Computed values

structurally amorphous Ni3Si, generated by the melt-quench method, ionic motion neglected / LDA + Kubo-Greenwood on PBEsol geometries (remark: the same calculation in r2SCAN missed its lab check on glasses; one sample is partly crystalline; a learned potential made the glass) / ρ0: 88.1 micro-ohm cm
gaseous Ir(NMe2), name: (dimethylamido)iridium / ωB97M-V//ωB97X-D3(BJ) / ground-state multiplicity: 3